Calculated properties

Q: What does dielectric-dependent r2SCAN hybrid on r2SCAN geometries give for aluminum on the cadmium sublattice at the Te-core 30° Shockley partial dislocation in CdTe (F$\bar{4}$3m, No. 216) (1/6⟨112⟩ Burgers vector, ⟨110⟩ line direction, (111) glide plane, lowest-energy core among those tried, defects 18.5 Å apart along the line) (remark: the same calculation in r2SCAN missed its lab check in Si; includes the potential of a charged line, which depends on the cell)?
A: The E$_{b}$ to the dislocation (q = +1, E$_{b}$ > 0 attractive) is 0.55 eV.